DFT results

Task: estimate the ωB97M-V//ωB97X-D3(BJ) result for gaseous Cr(PF3)⁻ (sextet, anion of: (trifluorophosphine)chromium).
Answer: electronic energy of the octet relative to the sextet 0.50 eV